First-principles data

Li2As (P-62c) by r²SCAN -> reflectance at a wavelength of 450 nm 37 %, reflectance at a wavelength of 550 nm 30 %, reflectance at a wavelength of 633 nm 26 %, reflectance at a wavelength of 650 nm 25 %
NpBaLiTe3 (Cmcm) by r²SCAN+rVV10 -> electron effective mass for density of states calculations 0.50 m_0, conduction band effective density of states N_c at 300 K 8.8e+18 cm⁻³, energy difference from the first conduction band to the next with the same spin 0.32 eV, m_h* 1.6 m_0, hole density-of-states effective mass 1.3 m_0, valence band effective density of states N_v at 300 K 3.7e+19 cm⁻³
SnGa4Zn2 (C2/m) by r²SCAN -> electronic density of states at the Fermi level N(E_F) 0.30 per eV per atom
ZrAgTlF6 (P312) by HSE06 -> theoretical smallest valence-to-conduction band separation at the same k-point 5.50 eV, theoretical band gap with SOC 5.21 eV, theoretical direct gap E_g,dir with spin-orbit coupling included 5.30 eV
Ag2PdLa6 (Amm2) by r²SCAN -> lanthanum 5d density of states at the Fermi energy per eV per lanthanum atom 1.07, lanthanum 4f density of states at the Fermi energy per eV per lanthanum atom 0.10, palladium 4d density of states at the Fermi energy per eV per palladium atom 0.097, silver 4d density of states at the Fermi energy per eV per silver atom 0.050
V2NaAsO8 (C2/m) by r²SCAN -> abs(C_Q) for V 2.93 MHz, max. NQR freq. (V) 0.587 MHz, principal EFG component V_zz at the As site -1.74 ×10²¹ V/m², As-site field-gradient asymmetry parameter 0.86, abs(C_Q) for As 13.0 MHz, max. NQR freq. (As) 7.29 MHz
Co4MgP2 (P42/mnm) by r²SCAN -> Bader volume averaged over Mg sites 5.4 Å^3, Bader volume averaged over Co sites 11.1 Å^3, Bader volume averaged over P sites 16.1 Å^3
Mo4BiCs5O16 (C2/c) by r²SCAN -> average Bader charge of Cs 0.90 e, average Bader charge of Bi 2.08 e, average Bader charge of Mo 2.67 e, average Bader charge of O -1.08 e
Al8YSr3 (R3m) by r²SCAN -> d_NN(Al–Al) 2.83 Å, distance between the nearest yttrium and aluminum atoms 3.31 Å, distance between the nearest strontium and aluminum atoms 3.33 Å
Mg2Pd9Sn (I4mm) by r²SCAN -> unscreened free-electron (Drude) plasma energy 3.61 eV, minimum unscreened plasma energy over polarizations 3.43 eV, localised surface plasmon Q factor (−ε_1/ε_2) for 633 nm light 0.53, solar absorptivity of the opaque material 34 %, T_vis of a 10 nm film 26 %, width of the hyperbolic region 0.00 eV
Zn4Ca2Ba (Immm) by r²SCAN -> bulk modulus B_0 32 GPa
Al5CuRh6 (Cmmm) by r²SCAN -> 11 component of the elastic stiffness tensor in Voigt notation 371 GPa, 12 component of the elastic stiffness tensor in Voigt notation 122 GPa, 13 component of the elastic stiffness tensor in Voigt notation 151 GPa, 22 component of the elastic stiffness tensor in Voigt notation 373 GPa, 23 component of the elastic stiffness tensor in Voigt notation 148 GPa, 33 component of the elastic stiffness tensor in Voigt notation 344 GPa